Simulation summary

According to DFT-r2SCAN, a Na₂Mo₃Se₄(100) slab in P1̄ has a specific surface energy of 0.4 J m-2.
At the DFT-r2SCAN level, the (109) surface of Co5Pt4 in I4/mmm shows a specific surface energy of 1.9 J m-2.
At the DFT-r2SCAN level, the (110) surface of Zr2Se in Pnnm shows a specific surface energy of 1.4 J m-2.
At the r²SCAN+rVV10 level, the (0001) surface of CsPaP2 in R-3m (another cut) (remark: may be polar) shows a specific surface energy of 1.1 J m-2.
At the DFT-r2SCAN level, the (112) surface of Ti4AuAl11 in I4/mmm shows a specific surface energy of 1.7 J m-2.
At the DFT-r2SCAN level, an Y₆Pt₇Ag(112̄0) slab in R3̄ shows a specific surface energy of 1.2 J m-2.
At the DFT-r2SCAN level, a ScNbFeAl₃(202̄1) slab in P3̄m1 shows a specific surface energy of 1.8 J m-2.
According to DFT-r2SCAN, a CrB-type ThIr(111) slab has a specific surface energy of 1.2 J m-2.